compound & space group & functional & result \\
\hline
MgCd2ZnO4 & Imma & r²SCAN & shear modulus 65 GPa; elastic modulus 172 GPa \\
Nb2BC & Cmcm & r²SCAN & ρ 7.52 g/cc; decomposition energy ΔEd (compound minus competing phases) 33 meV atom⁻¹; cohesive energy per atom 7.40 eV/atom; N(EF) 0.34 per eV per atom \\